| Crystal | Symmetry | Method | Result |
|---|---|---|---|
| Nb3TeI4Cl3 | P3m1 | r2SCAN+rVV10 | mean Bader charge on niobium atoms 1.39 e; mean Bader charge on tellurium atoms -0.44 e; mean Bader charge on iodine atoms -0.47 e; mean Bader charge on chlorine atoms -0.61 e |
| Rh4FeHfMg2 | P4/mmm, No. 123 | r2SCAN | mean Bader charge on magnesium atoms 1.59 e; mean Bader charge on hafnium atoms 1.63 e; mean Bader charge on iron atoms 0.61 e; mean Bader charge on rhodium atoms -1.35 e |
| RbFrTe | Pnma, No. 62 | r2SCAN+rVV10 | mean Bader charge on francium atoms 0.73 e; mean Bader charge on rubidium atoms 0.75 e; mean Bader charge on tellurium atoms -1.47 e |
| BaHCl3 | P2_1/c, No. 14 | r2SCAN+rVV10 | mean Bader charge on barium atoms 1.62 e; mean Bader charge on hydrogen atoms 0.41 e; mean Bader charge on chlorine atoms -0.68 e |
| Y2Zn2Te | P-6m2 | r2SCAN | mean Bader charge on yttrium atoms 1.69 e; mean Bader charge on zinc atoms -0.97 e; mean Bader charge on tellurium atoms -1.44 e |
| NbRh4Zn3 | P4/mmm | r2SCAN | mean Bader charge on niobium atoms 1.49 e; mean Bader charge on rhodium atoms -0.67 e; mean Bader charge on zinc atoms 0.39 e |
| TlRbS5 | Cm, No. 8 | r2SCAN+rVV10 | mean Bader charge on rubidium atoms 0.83 e; mean Bader charge on thallium atoms 0.58 e; mean Bader charge on sulfur atoms -0.28 e |
| FeHfMgSc | P4mm, No. 99 | r2SCAN | mean Bader charge on scandium atoms 1.24 e; mean Bader charge on magnesium atoms 0.73 e; mean Bader charge on hafnium atoms 0.16 e; mean Bader charge on iron atoms -2.13 e |
| AuPd3La3 | C2/m, No. 12 | r2SCAN | mean Bader charge on lanthanum atoms 1.46 e; mean Bader charge on palladium atoms -1.13 e; mean Bader charge on gold atoms -0.99 e |
| In2Pd3Sb2 | P2_1/c, No. 14 | r2SCAN | mean Bader charge on palladium atoms -0.61 e; mean Bader charge on indium atoms 0.65 e; mean Bader charge on antimony atoms 0.26 e |
| C8H15N3O3S | P-1 | r2SCAN+rVV10 | mean Bader charge on carbon atoms 0.17 e; mean Bader charge on hydrogen atoms 0.12 e; mean Bader charge on oxygen atoms -0.58 e; mean Bader charge on nitrogen atoms -0.60 e; mean Bader charge on sulfur atoms 0.31 e |
| AgLaTeS | R-3m, No. 166 | r2SCAN+rVV10 | mean Bader charge on silver atoms 0.19 e; mean Bader charge on lanthanum atoms 1.86 e; mean Bader charge on tellurium atoms -0.80 e; mean Bader charge on sulfur atoms -1.25 e |
| GaZn6Mg | Pmm2, No. 25 | r2SCAN | mean Bader charge on magnesium atoms 1.56 e; mean Bader charge on zinc atoms -0.25 e; mean Bader charge on gallium atoms -0.03 e |
| Co2LaGe2 | P4/nmm, No. 129 | r2SCAN | mean Bader charge on lanthanum atoms 1.53 e; mean Bader charge on cobalt atoms -0.30 e; mean Bader charge on germanium atoms -0.47 e |
| MgRu2Zn | P4mm | r2SCAN | mean Bader charge on magnesium atoms 1.56 e; mean Bader charge on ruthenium atoms -0.63 e; mean Bader charge on zinc atoms -0.30 e |
| Sn4Mg | I4/mmm, No. 139 | r2SCAN | mean Bader charge on magnesium atoms 1.50 e; mean Bader charge on tin atoms -0.37 e |
| Rh6Zr5Sc | Cmmm, No. 65 | r2SCAN | mean Bader charge on scandium atoms 1.57 e; mean Bader charge on zirconium atoms 1.58 e; mean Bader charge on rhodium atoms -1.58 e |
| In5Pt6B2 | P-62m, No. 189 | r2SCAN | mean Bader charge on platinum atoms -0.80 e; mean Bader charge on indium atoms 0.81 e; mean Bader charge on boron atoms 0.36 e |
| SnScCuS4 | Imma, No. 74 | r2SCAN | mean Bader charge on copper atoms 0.62 e; mean Bader charge on scandium atoms 1.88 e; mean Bader charge on tin atoms 1.66 e; mean Bader charge on sulfur atoms -1.04 e |
| NiSBr | Pmmn, No. 59 | r2SCAN+rVV10 | mean Bader charge on nickel atoms 0.77 e; mean Bader charge on sulfur atoms -0.44 e; mean Bader charge on bromine atoms -0.33 e |
| Mg3PtZn | Pmmn | r2SCAN | mean Bader charge on magnesium atoms 1.51 e; mean Bader charge on platinum atoms -3.08 e; mean Bader charge on zinc atoms -1.44 e |
| Gd4Te3Se4 | C2/m | r2SCAN+rVV10 | mean Bader charge on gadolinium atoms 1.82 e; mean Bader charge on tellurium atoms -0.80 e; mean Bader charge on selenium atoms -1.22 e |
| Pd9Ti5P7 | Amm2, No. 38 | r2SCAN | mean Bader charge on titanium atoms 1.53 e; mean Bader charge on palladium atoms -0.25 e; mean Bader charge on phosphorus atoms -0.77 e |
| FeScP | P2_1/m, No. 11 | r2SCAN | mean Bader charge on scandium atoms 1.54 e; mean Bader charge on iron atoms 0.08 e; mean Bader charge on phosphorus atoms -1.62 e |
| K3Nb3O6(BO3)2 | P-62m | r2SCAN | mean Bader charge on potassium atoms 0.87 e; mean Bader charge on niobium atoms 2.94 e; mean Bader charge on boron atoms 2.41 e; mean Bader charge on oxygen atoms -1.36 e |
| CuAuO2 | P63/mmc | r2SCAN | mean Bader charge on copper atoms 1.39 e; mean Bader charge on gold atoms 0.56 e; mean Bader charge on oxygen atoms -0.97 e |
| NiPtB2O6 | R-3, No. 148 | r2SCAN+U | mean Bader charge on nickel atoms 1.43 e; mean Bader charge on platinum atoms 1.73 e; mean Bader charge on boron atoms 2.42 e; mean Bader charge on oxygen atoms -1.33 e |
| SnAl2Pd8 | C2/m, No. 12 | r2SCAN | mean Bader charge on palladium atoms -0.58 e; mean Bader charge on aluminum atoms 1.93 e; mean Bader charge on tin atoms 0.79 e |
| Co2NdSi2 | I4/mmm, No. 139 | r2SCAN | mean Bader charge on neodymium atoms 1.54 e; mean Bader charge on cobalt atoms -0.57 e; mean Bader charge on silicon atoms -0.20 e |
| AsF5 | P6_3/mmc, No. 194 | r2SCAN+rVV10 | mean Bader charge on arsenic atoms 3.21 e; mean Bader charge on fluorine atoms -0.64 e |
| Al2Cu2TeS3 | C2, No. 5 | r2SCAN | mean Bader charge on copper atoms 0.46 e; mean Bader charge on aluminum atoms 2.26 e; mean Bader charge on tellurium atoms -1.14 e; mean Bader charge on sulfur atoms -1.43 e |
| SnAlAg14 | Amm2, No. 38 | r2SCAN | mean Bader charge on silver atoms -0.07 e; mean Bader charge on aluminum atoms 0.87 e; mean Bader charge on tin atoms 0.10 e |